First-principles data

Compound & Case & Functional & Remark & Result \\
\hline
reaction MoO2(acac)2(g) + 7/4 CO(g) → Mo(s) + 7/4 CH3CHCHC(CH3)O(g) + 3 CO2(g) & acac: acetylacetonate & CCSD(T) with measured sublimation enthalpies & - & reaction enthalpy at 298 K -0.22 eV \\
the gas-phase dissociation ZnH(NHtBu) → ZnH + NHtBu & - & PBE0-D3(BJ)//ωB97X-D3(BJ) & not checked against measurements & bond dissociation energy at 0 K 3.20 eV \\
polar orthorhombic (Pca21) Hf0.75Zr0.25O2 with uncompensated vacancies on 1.56% of the O sites & stress-free, one quasi-random Hf24Zr8O63 cell, uniform polarization reversal with oxygen crossing the cation planes, through Pbcm & DFT (LDA) & the same calculation in r2SCAN+rVV10 missed its lab check; real films switch at far lower fields & intrinsic coercive field from the path's steepest slope (forward) 17.5 MV/cm; intrinsic coercive field from the path's steepest slope (backward) 17.6 MV/cm \\
Ru(0001) (clean surface) & reaction C6H15O3Si* + H2O → Si(nPr)(OMe)3 + OH* at a full inhibitor layer of trimethoxy(propyl)silane (bound by Si(nPr)(OMe)3 → SiC6H15O3* + ½ H2; 1.9 per nm²), surface cell area 1.57 nm² & r²SCAN+rVV10 & - & Bader charge of the reacting C atom at the transition state -1.13 e; Bader charge of the reacting H atom at the transition state 0.43 e \\
adsorbed NF$_3$ on the clean p(2×2)-reconstructed Si$_{0.5}$Ge$_{0.5}$(100) surface with buckled dimers & coverage 0.82 per nm², reacted: split into NF (on Ge and Si), F (on Si) and F (on Ge), 2 F-N bonds opened & HSE06-D3//r²SCAN+rVV10 & the same calculation in r2SCAN+rVV10 missed its lab check; one random arrangement of the alloy; other products may be lower & reactive adsorption energy from the gas (negative if exothermic) -7.53 eV \\
aqueous oxidation of the Si-Si bond of Si(OSiH3)(SiH3)(OH)-SiH3 (a cluster model of silicon with oxygen) by H2O2 & 3 additional explicit water molecules, 1 M etchant, stepwise oxidation & ωB97M-V/SMD//B3LYP-D4 & this method missed its lab check & electronic energy of the reactant complex relative to the separated reactants -37.9 kJ/mol; electronic energy of the first transition state relative to the separated reactants (Si-O forms and 3 H transfers) 23.8 kJ/mol; electronic energy of the intermediate relative to the separated reactants (adduct) 5.3 kJ/mol; electronic energy of the second transition state relative to the separated reactants (Si-O forms, Si-Si breaks, O-O breaks and 3 H transfers) 35.0 kJ/mol; electronic energy of the product complex relative to the separated reactants -591.7 kJ/mol \\
hydrogen transfer from adsorbed SiHI$_2$ to the Si-terminated TiSi(210) surface (b < c < a setting) to form adsorbed SiI$_2$ & - & harmonic transition-state theory on RPBE//rev-vdW-DF2 & a bond is so stretched that an adsorbate may be little more than its pieces; the barrier may be far too high, as the path may not begin at the reactant's lowest pose & log10 of the forward rate constant in s⁻¹ (200 °C) 8.7; log10 of the forward rate constant in s⁻¹ (300 °C) 9.5; log10 of the forward rate constant in s⁻¹ (400 °C) 10.1; log10 of the backward rate constant in s⁻¹ (300 °C, per site at unit coverages) 11.2 \\
hafnium interstitial embedded in the layer of an unsupported 1T-HfS$_2$ monolayer & - & DFT-HSE06 & depends on the cell's size; the same atoms are lower as another defect; not checked against measurements & binding energy of the free neutral atom to the sheet (positive if bound) 3.97 eV \\
O-site vacancy in amorphous quaternary In–Ga–Zn–O, In:Ga:Zn = 3:2:1 & average of 3 sites, O surrounded by 2 In + 1 Ga & DFT-HSE06 & a learned potential made the glass; probably too shallow; leaves out levels buried in the valence band; some of its traps are shallow in r2SCAN, and may ionise in a larger cell & filled Kohn-Sham defect level relative to the conduction band minimum (charge 0) -0.69 eV \\
β-SiC & substitutional W on the C site, relaxed off-site W configuration, +2 charge state & PBEsol (partly with r²SCAN force constants) + T-matrix & not checked against measurements; the defect's scattering is probably a little low; a weak resonance can come from the cell's size; from a small supercell, whose images affect the defect strongly & resonant phonon-scattering frequency 3.4 THz \\
uncharged aqueous species [Sb(NH$_3$)(OH)$_3$] & seesaw-shaped, spin multiplicity 1 & ωB97M-V/SMD//B3LYP-D4 with no outer waters & - & intrinsic atomic orbital charge on Sb 1.56 e; intrinsic atomic orbital charge on the ammonia ligand 0.19 e; mean intrinsic atomic orbital charge per hydroxide ligand -0.58 e; intrinsic atomic orbital charge on the most positive H 0.386 e \\
single Cu adatom on a pseudomorphic two-layer Co film on Cu(100) & - & DFT-PBEsol & the added element's arrangement is assumed & energy change on exchange with a surface atom 0.381 eV \\
a free-standing (110) film of 8 cation layers cut from cubic (fluorite, Fm-3m) CeO2 & bare & one-shot HSE06 on r²SCAN+rVV10 orbitals and geometries & not checked against measurements & surface energy (mean of both faces) 1.16 J/m²; energy relative to the bulk cubic (fluorite, Fm-3m) phase 377.7 meV per cation \\
an N vacancy near the interface of pseudomorphic Al0.25Ga0.75N on GaN(0001) & 4.2 Å into the GaN from interface 1, the Ga face, (0001), of GaN against Al0.25Ga0.75N, at a site bonded to 4 Ga & TASK & one site in one model; the same calculation in HSE06 missed its lab check & effective correlation energy U (charge +2) -0.17 eV; effective correlation energy U (charge +1) 2.80 eV; effective correlation energy U (charge 0) 0.04 eV \\
BuOH adsorbed on hydroxylated α-Al2O3(0001), with 15.3 bridging OH per nm² & molecular adsorption, coverage 0.73 nm⁻² & r²SCAN+rVV10 & - & shortest hydrogen bond (O-H···O, from the adsorbate's H to the acceptor) 1.65 Å; largest change in O-H bond length on adsorption 0.036 Å \\
a-In-Zn-O (cation ratio In:Zn = 1:3) & O atom (bonded to 2 In and 2 Zn; 2.10 Å from the defect) at interstitial H (charge +1; as a hydroxyl; nearest metals Zn at 2.2 Å, Zn at 2.3 Å, In at 2.7 Å, In at 2.8 Å and Zn at 2.9 Å) & HSE06 on r²SCAN geometries & such values missed their lab check; a learned potential made the glass & quadrupole coupling C_Q of ¹⁷O 3.35 MHz \\
TiO$_2$ (anatase, 12 f.u.) with 2 of the Ti sites occupied by La and 1 of the O sites vacant & most stable of the configurations tested, unstressed & r²SCAN+rVV10 & this method missed its lab check; the rutile cell is probably only metastable; the rutile cell is partly reconstructed; the rutile cell can't hold a distortion that may lower it; the anatase cell is partly reconstructed; these methods wrongly put other TiO2 phases below rutile & energy relative to the rutile phase -51.6 meV per formula unit \\
(2×1)-reconstructed Si(100) carrying one H on every dimer atom & etch step (*Si)2(*SiH)SiH + H2O(g) + NH3(g) → (*Si)2(*SiH)Si(OH) + H2(g) + NH3(g) (H2O replacing H, with NH3 as the proton's relay), 1.18 nm² supercell & transition-state theory on HSE06-D3(BJ)//r²SCAN+rVV10 & r2SCAN+rVV10 missed its lab check on barriers; the saddle may be that of another motion & log10 of the rate constant of crossing the barrier in s⁻¹ (from the adsorbed state, 25 °C) -1.8; log10 of the rate constant of crossing the barrier in s⁻¹ (from the adsorbed state, 250 °C) 3.4; log10 of the rate constant of crossing the barrier in s⁻¹ (from the adsorbed state, 600 °C) 6.1 \\
F$_2$ on fluorinated wurtzite ZnO(10$\bar{1}$0) with 11.9 F/nm² & molecular adsorption, coverage 0.75 nm⁻² & r²SCAN+rVV10 & the surface is metastable, as it has a lower form; at best metastable, as a reacted form is lower in r2SCAN+rVV10 & shortest nonbonded distance from adsorbate F to surface Zn 2.70 Å; largest change in F-F bond length on adsorption 0.014 Å \\
the gas-phase dissociation Mo(NtBu)2 → Mo(NtBu) + NtBu & - & B2GP-PLYP-D3(BJ)//ωB97X-D3(BJ) & not checked against measurements; a ground state's spin is unsure; spin-contaminated & bond dissociation energy at 0 K 5.12 eV \\
Σ3 (22$\bar{1}$)//(001) asymmetric [1$\bar{1}$0] tilt boundary of a rock-salt TiC bicrystal & - & DFT-r2SCAN & not checked against measurements & grain boundary energy 2.372 J/m²; excess volume per area 0.29 Å \\
one N atom replacing one O atom in a-Ga$_2$O$_3$ & O site, originally CN = 3 with r(O–Ga) = 1.79, 1.86, 1.98 Å & HISS & a learned potential made the glass; not checked against measurements, and a related check on crystals missed; a single hole may be bound too weakly; one site in one model & transition level below conduction band (+1/0) 3.07 eV; transition level below conduction band (0/-1) 1.65 eV; transition level above valence band (+1/0) 1.41 eV; transition level above valence band (0/-1) 2.83 eV \\
PSG with a cation fraction P/(P + Si) of 1/9 (model Si$_{32}$P$_4$O$_{74}$) & reaction Si-O + HBr → Si-Br + H-O of one molecule with one Si-O bond, site selected as typical, Si–O distance 1.62 Å, first shell of 4 O for the attacked Si and 2 Si for the leaving O, Si–O–Si = 148° & r²SCAN+rVV10 & this method missed its lab check on reaction energies; the glass is a bond-switching model & reaction energy (from the free gas and the empty glass, negative if favourable) 1.21 eV \\
gas-phase electron-impact dissociative ionization MgFCl + e⁻ → Cl⁺ + MgF + 2e⁻ & - & r²SCAN-D4//ωB97X-D3(BJ) & not checked against measurements & thermochemical threshold energy at 0 K 17.70 eV \\